{"formula": "Al(C2H5)3(ads) on Al3Ta(110) (Al-term., 7.2 CH3/nm² preadsorbed)", "case": "1.4 nm² cell", "xc": "r²SCAN+rVV10//rev-vdW-DF2", "remark": "the same calculation in rev-vdW-DF2 missed its lab check on clean surfaces; it may split as it lands; the layer has a lower arrangement that the search missed", "chemisorption or physisorption energy (negative if bound) [eV]": -0.79}
{"formula": "ferroelectric o-phase (Pca21) Hf0.5Zr0.5O2 (001) layer between two grounded Nb-terminated NbN (111) contacts", "case": "8 cation planes thick, ordered alloy, rock-salt NbN strained to fit the film, abrupt single-domain model, polarization counted from cubic fluorite", "xc": "RPBE on r²SCAN+rVV10 geometries", "remark": "not checked against measurements; an electrode reconstructed; a band edge may be pinned at the Fermi level", "internal electric field along the film normal (positive along the polarization) [MV/cm]": -2.8}
{"formula": "amorphous In-Zn oxide (In:Zn = 1:2)", "case": "Zn atom (bonded to 4 O; 2.99 Å from the defect) at interstitial H (charge +1; as a hydroxyl; nearest metals Zn at 2.4 Å, Zn at 2.5 Å, Zn at 2.5 Å, In at 2.6 Å and Zn at 2.6 Å)", "xc": "r²SCAN", "remark": "not checked against measurements; a learned potential made the glass; without the cell's charged background, about 0.2 eV higher per unit of positive charge; with the core hole its sign may differ", "Zn 1s binding energy shift without final-state effects, relative to the Zn average in the defect-free film [eV]": 0.23, "initial-state contribution to the Zn 1s binding energy shift, referenced to the same atom with no defect present [eV]": 0.17}
{"formula": "a single Co adatom on Rh(110)", "xc": "PBEsol", "exchange-reaction energy with a surface atom [eV]": 0.110}
{"formula": "TS of the ligand exchange Rh(CH2CHCH2)(CO)2(g) + SiCl(CH3)3(g) → RhCl(CO)2(g) + Si(CH2CHCH2)(CH3)3(g)", "case": "singlet path, step 2 of 2", "xc": "ωB97X-D3(BJ)", "Si–C distance (bond formed in the reaction) [Å]": 2.12, "Si-C Mayer bond order (bond formed by the reaction)": 0.67}
{"formula": "the reaction SiI2OCH(CH3)2* → SiIOCH(CH3)2* + I* on Si-terminated C49-TiSi2(021) (axes a < c < b)", "xc": "r²SCAN+rVV10//rev-vdW-DF2", "remark": "not checked against measurements", "reaction energy at infinite separation of the adsorbed species [eV]": -0.84}
{"formula": "MgZn3Se4", "sg": "P-43m", "case": "Bi on Mg's site, an ordered alloy", "xc": "DD-RSH-CAM", "remark": "a lower state may be missing", "PL band width W(300 K) for hole capture by the 0 state [eV]": 0.49}
{"formula": "amorphous phase of In-Ga-Zn-O with 1:1:2 cation stoichiometry", "case": "Ga atom (with a share of the trapped electrons; neighbours O at 1.82, 1.87 and 1.91 Å; nearest metal Ga at 2.54 Å; 1.75 Å from the defect) at an O vacancy (charge 0; the missing O was bonded to 2 Ga and 1 Zn; nearest metals Ga at 1.5 Å, Ga at 1.7 Å, Zn at 2.0 Å, Zn at 3.5 Å and Ga at 3.6 Å)", "xc": "r²SCAN", "remark": "such values missed their lab check; a learned potential made the glass; the sign means little, as η is near 1", "C_Q (e²qQ/h) of ⁷¹Ga [MHz]": -9.4, "quadrupolar asymmetry parameter ηQ": 0.95}
{"formula": "a-SiCN:H with 21 at.% H (modeled as Si46N32C26H28)", "case": "reaction Si-H + HCl → Si-Cl + H2 of one molecule with one Si-H bond, at one 1.49 Å bond picked for a low transition state, with the attacked Si bonded to 1 H and 3 C, and the leaving H to 1 Si", "xc": "rev-vdW-DF2 on r²SCAN+rVV10 geometries", "remark": "not checked against measurements; the glass is a bond-switching model; this glass's gap and easiest reactions may be those of defects", "initial-state energy (molecule next to the bond) referenced to the free gas and the bare glass [eV]": -0.20}
{"formula": "single Ti adatom on Ti(0001) at +3% biaxial strain", "xc": "r²SCAN+rVV10", "remark": "this method missed its lab check on metal adatoms", "adsorption energy relative to the free atom (negative = bound) [eV]": -3.995}
{"formula": "cubic Be1 Te1(111) surface", "sg": "F-43m, #216", "case": "19.6 Å slab, relaxed in the 1×1 cell, cut between atomic planes 2.45 Å apart, with Be outermost on one side and Te on the other, on the side cut with Te outermost, for the Be atom 0.96 Å below the outermost atom", "xc": "r²SCAN", "remark": "may depend on the slab's thickness", "vertical shift from the bulk lattice site (positive towards the vacuum) [Å]": 0.04, "in-plane shift Δr∥ from the bulk lattice site [Å]": 0.00, "net Bader charge [e]": 1.50, "shortest beryllium-tellurium distance [Å]": 2.47, "atomic moment μat [μB]": 0.00}
{"formula": "amorphous phase of In-Ga-Zn-O with 1:3:6 cation stoichiometry", "case": "Zn atom (neighbours O at 1.90 and 1.92 Å; H at 1.75 Å; nearest metal Zn at 2.69 Å; 1.54 Å from the defect) at an O vacancy holding one H (charge 0; as H on metal; the missing O was bonded to 1 Ga and 3 Zn; nearest metals Zn at 1.5 Å, Zn at 1.9 Å, Zn at 2.3 Å, Ga at 2.5 Å and In at 3.6 Å)", "xc": "r²SCAN", "remark": "a learned potential made the glass; it may ionize in a larger cell; this form is never the stable one in HSE06", "s-like net spin within the atom's PAW radius [electrons]": 0.055, "l = 1 projected spin population in the atom's PAW augmentation sphere [electrons]": 0.059, "d spin density integrated over the atom's PAW sphere [electrons]": 0.009}
{"formula": "O vacancy near the interface of HfO2/SiO2 on the (110) surface of Si", "case": "1.9 Å into the amorphous SiO2 from interface 1, the upper (110) face of Si against SiO2, at a site bonded to 2 Si", "xc": "HSE06", "remark": "one site in one model; a nearby site is lower; a lower state of another sort isn't counted; the defect moves or rebonds away from this site; not converged with the cell's size; this method missed its lab check", "effective correlation energy U_eff at charge state +1 [eV]": -1.32}
{"formula": "orthorhombic GeSe", "case": "Cu_i center", "xc": "DD-RSH-CAM", "remark": "a lower state may be missing; less sure for a partly filled d or f shell; this method missed its lab check", "(1+/1−) level's depth below the conduction band minimum [eV]": 0.23}
{"formula": "alpha-cristobalite SiO2 (101) surface carrying 4.9 × 10¹⁴ single silanols/cm²", "case": "band of the umbrella of CH3 bonded to Al (2 modes per cell) at the reacting site after the step O-SiMe3* + AlMe3 → O-AlMe2* + SiMe4 (earlier: SiMe3(NMe2) binds at O-H and loses NMe2 as HNMe2), 1.6 nm² cell", "xc": "PBEsol", "remark": "such values missed their lab check in r2SCAN+rVV10; the product may have lower forms", "intensity-weighted band center in the harmonic approximation [cm^-1]": 1153}
{"formula": "bare CoSi2(111), ending in a Si-Co-Si trilayer", "case": "ordered monolayer of the thiol C18H38S (R-SH → RS* + ½ H2, R = octadecyl), 5.47 molecules per nm², 2 per cell", "xc": "optB88-vdW on rev-vdW-DF2 geometries", "remark": "not checked against measurements; noisy by about 0.05 eV", "surface work function prior to functionalisation [eV]": 5.31}
{"formula": "RuO4 on fluorinated rutile TiO2(110) (5.2 terminal F and 5.2 bridging F per nm²)", "case": "coverage 0.87 per nm², intact", "xc": "r²SCAN+rVV10", "remark": "not checked against measurements; depends on the slab's thickness; the surface is metastable, as it has a lower form", "E_slab+ads − E_slab − E_ads,free [eV]": -0.38}
{"formula": "amorphous Ga-Zn-O with Ga:Zn = 2:1", "case": "O atom (neighbours Ga at 1.84 Å (which has 4 O), Ga at 1.85 Å (3 O), Zn at 2.04 Å (4 O); 4.84 Å from the defect) at an O vacancy holding one H (charge 0; as H on metal; the missing O was bonded to 2 Ga and 1 Zn; nearest metals Ga at 1.6 Å, Zn at 1.8 Å, Ga at 3.0 Å, Zn at 3.3 Å and Ga at 3.4 Å)", "xc": "r²SCAN", "remark": "a learned potential made the glass; this form is never the stable one in HSE06", "s-like net spin within the atom's PAW radius [electrons]": 0.005, "l = 1 projected spin population in the atom's PAW augmentation sphere [electrons]": 0.074}
{"formula": "subsurface interstitial P under the Mo/Si-terminated tetragonal MoSi2(110) surface", "case": "1.9 P atoms/nm², most stable site 2.15 to 4.3 Å deep", "xc": "rev-vdW-DF2", "remark": "metastable, as a structure with a displaced host atom lies over 1 eV lower", "height of the phosphorus atom over the uppermost atoms of the pristine surface [Å]": -3.34, "distance between P and the closest Si atom [Å]": 2.13, "distance between P and the closest Mo atom [Å]": 2.19, "atoms-in-molecules (AIM) charge of phosphorus [e]": -1.29}
{"formula": "TiN(001)/a-HfO2/a-SiO2/TiN(001) with 1.7 nm⁻² of excess O", "case": "N atom (bonded to 4 Ti at 2.04 to 2.20 Å and 1 Hf at 2.30 Å; 2.1 Å from the defect's centre; in the electrode's outer plane against the amorphous HfO2) at a Ti vacancy (in the electrode's outer plane against the amorphous HfO2) in a stack", "xc": "PBEsol ΔSCF on r²SCAN geometries", "remark": "atoms' shifts narrowly missed their lab check; one small model of the interface; the stack has a lower, rebuilt form", "Fermi-level-referenced N 1s binding energy (calibrated with one measured line) [eV]": 396.78, "ΔBE of N 1s (reference: mean line inside the electrode, defect absent) [eV]": -0.62, "initial-state part of ΔEB(N 1s) w.r.t. the mean EB of interior electrode sites with the defect absent [eV]": -0.61, "N 1s final-state shift vs. the mean peak position in the electrode interior in the absence of the defect [eV]": -0.01}
{"formula": "cubic Cd1 Mg3 Te4", "sg": "P-43m, #215", "case": "B_Te center, an ordered alloy", "xc": "DD-RSH-CAM", "d_min(B–Te), q = +5 [Å]": 2.19, "displacement of B from the lattice site in charge state +5 [Å]": 3.33, "d_min(B–Te), q = +4 [Å]": 2.28, "displacement of B from the lattice site in charge state +4 [Å]": 2.94, "d_min(B–Te), q = +3 [Å]": 2.20, "displacement of B from the lattice site in charge state +3 [Å]": 2.88}
{"formula": "(111) face of bare silver", "case": "ordered monolayer of the thiol C11H25NS (R-SH → RS* + ½ H2, R = 11-aminoundecyl), 5.56 molecules per nm², 2 per cell", "xc": "rev-vdW-DF2", "remark": "this kind of calculation missed its lab check; without the metal adatoms that real thiolates bind; such changes were mostly too negative", "ΔΦ [eV]": -1.28}
{"formula": "loss of one F atom from adsorbed AlH2F to the surface, forming AlH2* and F*, on Al-terminated Ni2Al3(10-11)", "xc": "optB88-vdW//rev-vdW-DF2", "remark": "this method puts whole depositions too far uphill", "reaction energy at infinite separation of the adsorbed species [eV]": 0.13}
{"formula": "amorphous In-Zn-O with In:Zn = 1:1", "case": "O atom (bonded to 2 In and 2 Zn; 3.95 Å from the defect) at interstitial H (charge -1; as H on metal; nearest metals Zn at 1.7 Å, In at 1.9 Å, Zn at 2.9 Å, Zn at 3.3 Å and Zn at 3.4 Å)", "xc": "r²SCAN", "remark": "such values missed their lab check; a learned potential made the glass; usually not the lowest form at this charge; includes a lasting rearrangement of the glass", "¹⁷O quadrupolar coupling constant C_Q [MHz]": 1.25, "quadrupolar asymmetry parameter ηQ": 0.76}
{"formula": "diamond cubic Si", "case": "In_Si-Ni_i pair, in its lowest form at each charge", "xc": "HSE06", "formation energy change ΔE_form at the VBM for defect charge -1 and a -1.5% hydrostatic change in cell volume [meV]": 138, "formation energy change ΔE_form at the VBM for defect charge -1 and a +1.5% hydrostatic change in cell volume [meV]": -135, "formation energy shift for q = -1 at EF = EV under -2% in-plane biaxial strain on (001), energetically preferred orientation [meV]": 126, "formation energy shift for q = -1 at EF = EV under +2% in-plane biaxial strain on (001), energetically preferred orientation [meV]": -402, "formation energy at -1% strain under [110] uniaxial stress relative to the unstrained crystal, charge state -1, energetically most favourable orientation, Fermi level at the valence band maximum [meV]": -25, "formation energy at +1% strain under [110] uniaxial stress relative to the unstrained crystal, charge state -1, energetically most favourable orientation, Fermi level at the valence band maximum [meV]": -100}
{"formula": "surface step CCHCHCHCCHCHC* + O* → CCHCHCCCHCHC* + OH* on the (111) face of platinum", "xc": "RPBE//rev-vdW-DF2", "remark": "not checked against measurements", "reaction energy at infinite separation of the adsorbed species [eV]": -0.35}
{"formula": "amorphous phase of In-Ga-Zn-O with 3:1:1 cation stoichiometry", "case": "In atom (bonded to 5 O; 2.89 Å from the defect) at interstitial H (charge +1; as a hydroxyl; nearest metals Zn at 2.4 Å, Zn at 2.4 Å, In at 2.7 Å, In at 2.9 Å and Ga at 3.0 Å)", "xc": "HSE06 on r²SCAN geometries", "remark": "such values missed their lab check, which had only other elements; a learned potential made the glass", "quadrupole coupling constant C_Q of ¹¹⁵In [MHz]": 177}
{"formula": "hydroxylated monoclinic HfO2(001), with 7.6 bridging OH per nm², then modified (OH replaced by Cl: 1.9 per nm²)", "case": "recoil ejection of HfCl from the surface, kick along the outward normal to the group HfCl as a whole, which has 5 Hf-O bonds to the surface and whose Hf lies 2.25 Å below the highest atom, 1.06 nm² cell at 0 K, one trajectory after a recoil of 20.37 eV", "xc": "r²SCAN molecular dynamics", "remark": "may be off, as the trajectory didn't conserve energy well", "potential energy gained by the system at time 13.3 fs [eV]": 2.01, "potential energy gained by the system at time 25.3 fs [eV]": 4.14, "potential energy gained by the system at time 40.3 fs [eV]": 6.46, "potential energy gained by the system at time 56.8 fs [eV]": 8.29, "potential energy gained by the system at time 74.8 fs [eV]": 9.49, "potential energy gained by the system at time 95.8 fs [eV]": 10.35}
{"formula": "the reaction CCHCC* → CHCC* + C* on Al/Cu-terminated θ-CuAl2(101)", "xc": "harmonic transition-state theory on rev-vdW-DF2", "remark": "this method missed its lab check on barriers; the surface itself rearranges", "200 °C forward rate constant, log10(k/s⁻¹)": 3.0, "300 °C forward rate constant, log10(k/s⁻¹)": 4.9, "400 °C forward rate constant, log10(k/s⁻¹)": 6.2, "log10 of the reverse rate constant in s⁻¹ at 300 °C, per site at unit coverages": 3.3}
{"formula": "La2O3(0001) (hexagonal), starting from the bare surface, with 1.7 O per square nanometre exchanged for 2 F apiece", "case": "1.20 nm² cell", "xc": "HSE06//r²SCAN+rVV10", "VBM of the upper half of the slab vs. vacuum [eV]": -6.55, "E_CBM − E_vac for the slab's top half [eV]": -1.17}
{"formula": "diffusion of the pair of substitutional Sb and a vacancy on Si sites along the coincidence interface of tetragonal MoSi2(110) with Si-terminated 3C-SiC(111)", "case": "matched at 4:9 surface cells, rotated by 0.1°, SiC strained by -2% and -2.3%", "xc": "RPBE", "remark": "the same calculation in r2SCAN missed its lab check; an idealized interface", "ΔEm ([-111]) [eV]": 1.78, "in-plane diffusion barrier ⊥ [-111] [eV]": 1.78, "migration barrier along the easiest direction, referenced to bulk [eV]": 0.89, "migration barrier in the easiest direction minus the bulk's, plus the segregation energy [eV]": -0.18}
{"formula": "the reaction SiH3CH3* → CH3* + SiH3* on Si-terminated MnP-type RhSi(011) (axes b < a < c) precovered with 4.4 CH2CHCH2 per nm²", "case": "1.58 nm² cell", "xc": "r²SCAN+rVV10//rev-vdW-DF2", "remark": "the same calculation in rev-vdW-DF2 missed its lab check on clean surfaces' barriers; the barrier may be too high, as the path starts above the reactants' lowest state; the layer rearranges into a higher form than its reference, and a lower one may exist; it binds differently on the clean surface", "ΔETS relative to the clean surface (gas-phase reference for both) [eV]": 2.48}